## isolated slab with 6 metal-atom layers built from bulk antipolar Pbca ZrO2 in the (100) orientation, indexed using lattice constants 10.1 × 5.3 × 5.1 Å, uncoated, variable-cell relaxation in plane, as-cut area basis
r2SCAN+rVV10 results
remark: not checked against measurements
mean cation Bader charge Q_B in cation layer 1 from the surface, averaged over the upper and lower faces: 2.59 e
mean cation Bader charge Q_B in cation layer 2 from the surface, averaged over the upper and lower faces: 2.67 e
mean cation Bader charge Q_B in cation layer 3 from the surface, averaged over the upper and lower faces: 2.68 e